Formula; Symmetry; System; Method; Density of states within about 0.4 eV of the Fermi level [states/eV per atom]
Sc5As4Se; #87; -; BEEF-vdW; 0.280
Sc2MoGa5; I4mm; neutral Mo-on-Ga antisite (10-fold site), 32-atom cell; DFT (r2SCAN); 0.382
Pt2B; #194; -; DFT (PBEsol); 0.510
ScPt3Ga3; #148; -; HISS; 0.211
V6MoAl; #200; Sn_Al, site fraction 1/4; hybrid DFT (HSE06); 0.681
Cu3Sn; P63/mmc; Au substituting for Sn, 25% Au; HSEsol; 0.218
Ti3Zn2N; #213; neutral V_Ti, 24-atom host supercell; DFT (LDA); 0.872
Ti3Ir; Immm; neutral Ti-on-Ir antisite, 36-atom cell; hybrid DFT (HSE06); 0.755